| compound | case | theory | bond length from Ru to the ligand's phosphoryl O [Å] | shortest Ru–O(water) distance [Å] | greatest ruthenium–oxygen bond length to an aqua ligand [Å] |
|---|---|---|---|---|---|
| [Ru(H2P2O7)(H2O)5]⁺(aq) | octahedral, doublet, ligand bound by 1 phosphoryl O, protonated at phosphoryl O ×2; ligand, in any protonation state: pyrophosphate | B3LYP-D4/C-PCM with no outer waters | 1.992 | 2.018 | 2.099 |